Simulation summary

crystal	symmetry	system	theory	result
HfCo4Al8	I4/mmm	+3% biaxial strain in the (110) plane	MACE-MPA-0 (machine-learned potential)	mean atomic volume 14.3 Å³ per atom
Tl3ZnCl5	I4/mcm	-	LDA	conduction-band effective mass 0.77 m_e
ZrTi3O8	Cm	+3% biaxial strain in the (010) plane	rigid-ion Morse (force field)	energy relative to the unstrained structure 21.34 meV per atom; direction-averaged in-plane stress σ$_{ip}$ (positive for tension) 8.527 GPa
face-centered cubic tantalum metal	-	-	PET-OMat-S (machine-learned potential)	energy relative to the body-centred cubic (bcc) structure 248.7 meV per atom